First-principles data

Formula	Space group	System	Theory	Remark	Formation energy [eV]
ZnKRbGe	Amm2	neutral Kᵢ, pure-element reservoirs, 32-atom supercell	AM05	doubtful: it includes the strain energy of another functional's geometry	1.37
AlSCl	-	neutral V_S in a sheet, pure-element reservoirs, 36-atom supercell	HSE06	doubtful: it includes the strain energy of another functional's geometry	4.33
SnLaSe	I4/mmm	neutral Snᵢ, pure-element reservoirs, 30-atom supercell	r²SCAN+SOC	doubtful: it includes the strain energy of another functional's geometry	0.43
Cr₂Ti₂C₃N	R3̄m	neutral Ti_Cr, pure-element reservoirs, 32-atom supercell	r²SCAN-L	doubtful: it includes the strain energy of another functional's geometry	-2.18
Cr₂MnGeS₆	R3	neutral Hᵢ, pure-element reservoirs, 30-atom supercell	r2SCAN	-	0.40
BiLa₁₄Mg	P4/mmm	neutral V_La (site 2 of 5), pure-element reservoirs, 32-atom supercell	PBEsol	-	1.59
Pt₂RhB	Pmmn	neutral V_Pt, pure-element reservoirs, 32-atom supercell	HSE06	doubtful: it includes the strain energy of another functional's geometry	1.57
MoZnO₄	C2/m	neutral Krᵢ, pure-element reservoirs, 24-atom supercell	HSE06	-	2.98